Simulation summary

Ba1 Sb2 Zn1 (space group I4/mmm, No. 139) was studied in DFT (r2SCAN), where its bulk modulus equals 42 GPa.
Within a test of r2SCAN+U's magnetic order (no splitting calculated), Ni1 O3 Sn1 (space group R-3, No. 148) is found to have a mean altermagnetic splitting in HSE06 of 0.000 eV.